Calculated properties

Q: What does r2SCAN give for GeSi3O8 [C2/m]?
A: The orientationally averaged effective hole mass (harmonic average) is 1.257 mₑ.